DFT results

With ωB97M(2) with measured sublimation enthalpies, we obtain for the reaction Mo(acac)3(g) + 9 H2O2(g) → Mo(s) + 9 CO2(g) + 6 CO(g) + 39/2 H2(g) (acac: acetylacetonate) (remark: the same calculation in ωB97M-V missed its lab check) a ΔH<sub>rxn</sub>(298 K) of -18.48 eV.
With DD-RSH-CAM, we obtain for a Cl<sub>i</sub> center in 2H-MoSe<sub>2</sub> a nearest-neighbour Cl–Se distance, charge state +1 of 2.25 angstrom and a nearest-neighbour Cl–Se distance, charge state -1 of 2.71 angstrom.
With ωB97M-V//ωB97X-D3(BJ), we obtain for the gas-phase dissociation AlH(NCO)⁺ → Al(NCO) + H⁺ (remark: not checked against measurements) a dissociation energy D_0 of 7.72 eV.
Calculations on HfCl4 adsorbed on a full inhibitor layer of acetic acid (bound by AcOH → C2H3O2* + ½ H2; 7.2 per nm²), less one molecule per cell, on bare Pt(111) (1.67 nm² cell) with r²SCAN+rVV10 yield a shortest distance from the molecule's Cl to the surface's Pt of 2.47 angstrom, a nearest-neighbor distance from the molecule's Hf to inhibitor O of 2.08 angstrom, a vertical distance of the precursor's Hf above the undisturbed layer's highest heavy atom of 0.1 angstrom and an adsorbate net charge from Bader analysis of 0.01 e.
With DD-PBE0 on HSE06 geometries, we obtain for a nearest-neighbor H<sub>i</sub>–Vac<sub>Si</sub> pair in zinc-blende SiGe (an ordered alloy, charge -1, spin 1, about C3v symmetry, nucleus: Si with 4 Ge at 2.40 Å, 2.4 Å from the atom with the most spin, mean of 3 alike) an integrated spin magnetization in the atom's Voronoi volume of 0.028 electrons.
With r²SCAN+rVV10, we obtain for the reaction AlH2* + F* → Al vacancy + AlH2F(g) at a top Al atom (originally bonded to 4 F and 2 O) on a-AlOF (on a reconstructed surface, cell area 1.39 nm²) (remark: not checked against measurements; a state may be metastable; one site of one small amorphous model) a desorption energy of the volatile etch product of 4.79 eV.
Calculations on the reaction Al(C2H5)2(EtCp)* → Al(C2H5)2* + (EtCp)* on Al/Co-terminated CoAl(110) with r²SCAN+rVV10//rev-vdW-DF2 (remark: this method puts whole depositions too far uphill; the slab's lower magnetic state isn't used) yield a ΔE<sub>r</sub> (each adsorbed species calculated separately) of 0.26 eV.
Calculations on the process ScOF(g) + e⁻ → ScF(g) + O⁺(g) + 2e⁻ with PBE0-D3(BJ)//ωB97X-D3(BJ) (remark: not checked against measurements) yield a thermodynamic threshold energy at 0 K of 20.46 eV.
With scalar-relativistic r²SCAN, we obtain for the isolated neutral Ru–Cd diatomic system (lowest electronic state found, relative to the separated-atom limit) (remark: not checked against measurements) an interaction energy ΔE<sub>int</sub> at 0.8 Å of 581.5 eV, an interaction energy ΔE<sub>int</sub> at 0.9 Å of 352.4 eV, an interaction energy ΔE<sub>int</sub> at 1 Å of 222.9 eV, an interaction energy ΔE<sub>int</sub> at 1.1 Å of 145.2 eV, an interaction energy ΔE<sub>int</sub> at 1.2 Å of 95.58 eV and an interaction energy ΔE<sub>int</sub> at 1.3 Å of 62.92 eV.
With r²SCAN+rVV10//rev-vdW-DF2, we obtain for the surface reaction Ir(CH<sub>2</sub>CHCH<sub>2</sub>)<sub>2</sub>(ads) + H(ads) → Ir(CH<sub>2</sub>CHCH<sub>2</sub>)(ads) + CH<sub>3</sub>CHCH<sub>2</sub>(ads) on Ir(111) (remark: this method puts whole depositions too far uphill) a ΔE<sub>r</sub> (each adsorbed species calculated separately) of 0.34 eV.
With r²SCAN+rVV10, we obtain for a shorted capacitor of tetragonal (P4mm) BaTiO3 (001) between Rh(001) electrodes (17 cation planes thick, ending in TiO2, fcc Rh strained to fit the film, abrupt single-domain model, at the interface that the polarization points away from) (remark: not checked against measurements) an interfacial O–Rh contact density (O in the film, Rh in the electrode) of 12.7 per nm², a d<sub>min</sub>(O_film–Rh_electrode) of 2.04 angstrom, an average O(film)–Rh(electrode) contact distance of 2.04 angstrom, an interfacial Ti–Rh contact density (Ti in the film, Rh in the electrode) of 25.4 per nm², a d<sub>min</sub>(Ti_film–Rh_electrode) of 2.88 angstrom and an average Ti(film)–Rh(electrode) contact distance of 2.88 angstrom.
Calculations on Sn on Si's site next to a vacancy of O in alpha-quartz SiO2 (P3221) (net spin 0 μB at charge +2 and 1 μB at charge +1) with r²SCAN (remark: it has rearranged away from the named sites; one charge is never the lowest (negative U); an unsure charge correction; other motions may carry the capture; one vibration describes it poorly; such barriers missed their lab check, and real ones can be far lower) yield a nonradiative electron capture barrier in the Marcus approximation, charge state +2 before capture of 1.04 eV.
Calculations on a nearest-neighbor Vac<sub>Sn</sub>–F<sub>O</sub> pair in rutile SnO<sub>2</sub> (P4<sub>2</sub>/mnm) (charge -2, spin 1/2, about C1 symmetry, nucleus: Sn with 6 O at 2.03 to 2.07 Å, 3.95 Å from the atom with the most spin) with HSE06 (remark: the isotropic part lacks core polarization) yield a Fermi contact term of the ¹¹⁹Sn hyperfine interaction of 21.4 MHz and an anisotropic part (A∥ − a)/2 of the ¹¹⁹Sn hyperfine interaction of -0.30 MHz.
Calculations on rutile TiO<sub>2</sub> with 1 Ti replaced by Lu and 1 interstitial hydrogen in a supercell of 8 formula units (lowest-energy arrangement identified, zero stress, space group P1, ideal rutile cell setting with a ≤ b) with PBEsol on r²SCAN+rVV10 geometries (remark: not checked against measurements) yield an a-axis Born effective charge averaged over the O atoms of -2.80 e, an average Z*<sub>bb</sub>(O) of -2.85 e, a site-averaged BEC of O along c of -3.30 e, an a-axis Born effective charge averaged over the H atoms of 0.84 e, an average Z*<sub>bb</sub>(H) of 0.47 e and a site-averaged BEC of H along c of 0.37 e.
Calculations on Al(C2H5)2Br adsorbed on Al-terminated γ-TiAl(110) with optB88-vdW//rev-vdW-DF2 (remark: the same calculation in rev-vdW-DF2 missed its lab check; some starts fell apart, so it may be short-lived) yield a binding energy to the surface (negative if bound) of -1.52 eV and a formation energy w.r.t. Al(s) + HBr(g) + CH<sub>4</sub>(g) + H<sub>2</sub>(g) of -0.02 eV.
Calculations on the isolated neutral Co–Lu diatomic system (lowest state identified, spin-unrestricted SCF) with scalar-relativistic LDA (remark: unlike r2SCAN's) yield a 2M_S at R = 0.3 Å of 2 and a 2M_S at R = 2 Å of 0.00.
Calculations on the gas-phase oxidative addition Ru(PhEt) + SiH2Cl2 → RuH(SiHCl2)(PhEt) (PhEt: ethylbenzene) with ωB97X-D3(BJ) yield a Si···H distance for the cleaved bond in the product of 2.22 angstrom, a Mayer's bond order for the ruptured silicon-hydrogen bond in the reaction product of 0.17, a new Ru–Si bond length in the product of 2.22 angstrom, a MBO(Ru–Si) for the new bond in the product of 0.98, a new Ru–H bond length in the product of 1.61 angstrom and a MBO(Ru–H) for the new bond in the product of 0.76.
Calculations on the reaction 11/3 CoAl(s) + Co(CO)3(NO)(g) → 4/3 Al2O3(s) + AlN(s) + 14/3 Co(s) + 3 C(s) with optB88-vdW//rev-vdW-DF2 (remark: this method missed its lab check, putting depositions too far uphill) yield a reaction energy from total electronic energies of -16.10 eV, a thermodynamic driving force as ΔG of reaction at 200 °C, each gas at 1 bar of -14.33 eV, a thermodynamic driving force as ΔG of reaction at 300 °C, each gas at 1 bar of -13.97 eV and a thermodynamic driving force as ΔG of reaction at 400 °C, each gas at 1 bar of -13.61 eV.
Calculations on (111) cleavage through a layer of substitutional Pd on Cu sites in Cu (Fm-3m) (Γ_Pd = 4.52 nm⁻² (1 per 4 primitive 2D cells), cell charge q = 0, cut between atomic planes spaced by 2.06 Å, post-cleavage state with Pd on the geometry-optimized surface) with r²SCAN yield a work function φ (of the face with Pd) of 4.87 eV.
Calculations on the formation of RhCl* and HCl* from RhCl<sub>2</sub>* and H* on the Si-terminated (011) facet of MnP-type RhSi (b < a < c setting) with harmonic transition-state theory on RPBE//rev-vdW-DF2 (remark: no saddle was found on the path) yield a log₁₀(k<sub>1</sub>/s⁻¹), forward step, per site with θ = 1 for each adsorbed reactant, T = 200 °C of 7.2, a log₁₀(k<sub>1</sub>/s⁻¹), forward step, per site with θ = 1 for each adsorbed reactant, T = 300 °C of 8.6, a log₁₀(k<sub>1</sub>/s⁻¹), forward step, per site with θ = 1 for each adsorbed reactant, T = 400 °C of 9.6 and a log10 of the backward rate constant in site⁻¹ s⁻¹ at 300 °C and unit coverages of 12.7.
With scalar-relativistic Hartree-Fock, we obtain for an isolated pair of neutral C and Ar atoms (lowest electronic state found, classical scattering by the repulsive part of the potential, by centre-of-mass energy) (remark: not checked against measurements) a momentum-transport cross section for collisions at 100 eV of 2.10 Å², a momentum-transport cross section for collisions at 300 eV of 1.12 Å², a momentum-transport cross section for collisions at 1000 eV of 0.442 Å² and a momentum-transport cross section for collisions at 3000 eV of 0.169 Å².
With ωB97M-V//ωB97X-D3(BJ), we obtain for the gas-phase ion-pair formation e⁻ + SnMe(OH) → Sn(OH)⁺ + CH3⁻ + e⁻ (remark: not checked against measurements) a thermodynamic threshold energy at 0 K of 9.09 eV.
Calculations on an Ag<sub>i</sub> center in Mo<sub>2</sub>N (I4<sub>1</sub>/amd) with r²SCAN (remark: not checked against measurements; the host's order may not be its lowest; the perfect host can distort, which makes this less sure; a lower, rearranged form of the interstitial may be missing) yield a solution energy of Ag relative to bulk Ag of 5.62 eV.
Calculations on RP-structured Ba<sub>2</sub>ZrO<sub>4</sub> (monodomain epitaxial (001) film, misfit strain 0%, I4/mmm symmetry, a ≤ b in the ideal RP setting, at 0 K and constant strain) with r²SCAN+rVV10 with PBEsol's Born charges and ε∞ (remark: not checked against measurements; functionals give different space groups) yield an effective dielectric constant perpendicular to the film plane over a ±1 MV/cm field range of 19.7, an out-of-plane polarization change ΔP<sub>⊥</sub> under an applied field of 1 MV/cm of 1.65 μC/cm2 and a dielectric energy storage density under a field of 1 MV/cm perpendicular to the film of 0.83 J/cm³.